DFT results

According to r2SCAN+rVV10, Si substituting for Ga (site 3 of 4) in Ga4Al3P2As5 (space group R3m) (1 in 12) has a substitutional energy of 1.77 eV. At the PET-MAD-S 1.6 (machine-learned potential) level, a Si substitutional on Ge in AlFrGe (space group P4/nmm, No. 129) (1 in 8) (remark: doubtful: it relaxed to a cell whose proportions differ from the given one's by over 8%) shows a substitutional energy of 0.37 eV. At the BEEF-vdW level, a Lu substitutional on Ba in ZnBaP2O7 (space group P-1, No. 2) (1 in 4) (remark: doubtful: it includes the strain energy of another functional's geometry) shows a substitutional energy of 2.74 eV. According to DFT-LDA, P substituting for Sb (next to 2 Y and 4 Zr) in Y2ZrSb3 (space group I4/mmm) (1 in 15) (remark: doubtful: it includes the strain energy of another functional's geometry) has a substitutional energy of -1.19 eV. According to N12, Mn substituting for V in VCr3 (space group P4/mmm) (1 in 8) (remark: doubtful: it includes the strain energy of another functional's geometry) has a substitutional energy of 0.15 eV. According to HSE, a Cl substitutional on Te in PtK2Te2 (space group C2/m, No. 12) (1 in 14) (remark: doubtful: it includes the strain energy of another functional's geometry) has a substitutional energy of 0.43 eV. According to PET-OMat-S (machine-learned potential), W substituting for Nb in SrNbIr (space group P4/nmm) (1 in 8) has a substitutional energy of 0.87 eV. According to OFR2, a S substitutional on N (next to 4 In) in AlIn2NP2 (space group P1, No. 1) (1 in 4) (remark: doubtful: it includes the strain energy of another functional's geometry) has a substitutional energy of -1.35 eV. According to r2SCAN+SOC, Sn substituting for Si (6-fold site) in ZrNi6Si4 (space group P-6m2) (1 in 12) (remark: doubtful: it includes the strain energy of another functional's geometry) has a substitutional energy of 1.80 eV. According to GGA-PBEsol, Sn substituting for B in KBO2 (space group R-3c) (1 in 12) has a substitutional energy of 5.25 eV. According to HSE06+D3(BJ), an O substitutional on Se (site 6 of 6) in Hf4SSe6Te (space group P3m1, No. 156) (1 in 24) (remark: doubtful: it includes the strain energy of another functional's geometry) has a substitutional energy of -2.23 eV. According to r²SCAN, Hf substituting for Sc in Sc2MnPd9 (space group P4/mmm) (1 in 4) has a substitutional energy of -0.19 eV. At the GGA-PBEsol level, Sn substituting for Sc in AlB2-type ScB2 (space group P6/mmm) (1 in 8) shows a substitutional energy of 4.42 eV. At the BLYP level, a B substitutional on Ge (site 2 of 2) in ordered Sn0.25Ge0.75O2 (space group C2, No. 5) (1 in 6) (remark: doubtful: it includes the strain energy of another functional's geometry) shows a substitutional energy of 0.11 eV. At the r2SCAN+rVV10 level, a Fe substitutional on Pt in PtLi2H6 (space group Fm-3m, No. 225) (1 in 8) shows a substitutional energy of 3.68 eV. At the GGA-PBEsol level, a Cl substitutional on S (site 2 of 2) in Y8C3NS4 (space group R-3m, No. 166) (1 in 8) (remark: doubtful) shows a substitutional energy of 0.51 eV. According to optB88-vdW, In substituting for Mg in MgYCu (space group Pbcm) (1 in 8) (remark: doubtful: it includes the strain energy of another functional's geometry) has a substitutional energy of -0.66 eV. According to MS-B86bl, a S substitutional on O (next to 1 Bi and 2 Ga) in BiGaO4 (space group Cmmm, No. 65) (1 in 16) (remark: doubtful: it includes the strain energy of another functional's geometry) has a substitutional energy of 2.74 eV. At the MACE-MPA-0 (machine-learned potential) level, In substituting for Sn in La4SnSb2 (space group I-42d) (1 in 4) shows a substitutional energy of 0.91 eV. According to HSE, W substituting for Ti (next to 2 Au, 6 Ga and 4 Ti) in Ti6AuGa5 (space group Immm) (1 in 18) (remark: doubtful: it includes the strain energy of another functional's geometry) has a substitutional energy of 1.05 eV. At the PET-OMat-S (machine-learned potential) level, a Li substitutional on Fe in L10 FeNi (1 in 16) shows a substitutional energy of 0.35 eV. According to OFR2, a Si substitutional on Ge (4-fold site) in AlPt4Sr2Ge3 (space group P-4m2, No. 115) (1 in 12) (remark: doubtful: it includes the strain energy of another functional's geometry) has a substitutional energy of -0.27 eV. According to HSE, a Na substitutional on Ti in cubic Al3Ti (1 in 8) has a substitutional energy of 1.86 eV. According to DFT-LDA, a Nb substitutional on Ti in SnTiS2Se2 (space group P-3m1, No. 164) (1 in 4) (remark: doubtful: it includes the strain energy of another functional's geometry) has a substitutional energy of 0.88 eV. According to GGA-PBEsol, a Cl substitutional on Te in 2H-WTe2 (1 in 16) (remark: doubtful: it includes the strain energy of another functional's geometry) has a substitutional energy of -0.09 eV. According to r2SCAN+D3(BJ), Ru substituting for Sn in Ruddlesden-Popper Ba2SnO4 (space group I4/mmm) (1 in 5) has a substitutional energy of 2.48 eV. According to r²SCAN, a Fe substitutional on Ge in Sr3Ga3Ge2TaO14 (space group P321, No. 150) (1 in 4) has a substitutional energy of 2.29 eV. According to PET-OMat-S (machine-learned potential), a Zn substitutional on In in InScS2 (space group R-3m, No. 166) (1 in 7) (remark: doubtful: the cell's symmetry or starting geometry may have kept it from a lower structure) has a substitutional energy of 1.01 eV. According to MACE-MPA-0 (machine-learned potential), Ru substituting for Ir in TiTaIr2Co4 (space group P4mm) (1 in 8) has a substitutional energy of 0.63 eV. At the AM05 level, a Sn substitutional on Te in 1T-PtTe2 (1 in 18) (remark: doubtful: it includes the strain energy of another functional's geometry) shows a substitutional energy of -0.28 eV. At the SCAN+rVV10 level, a Pb substitutional on Bi in BiAgF4 (space group I4_1md, No. 109) (1 in 4) shows a substitutional energy of 0.59 eV. According to MS1, a Cl substitutional on Se (site 1 of 3) in Bi3AsSe3 (space group P2_1/m, No. 11) (1 in 12) (remark: doubtful: it includes the strain energy of another functional's geometry) has a substitutional energy of -0.94 eV.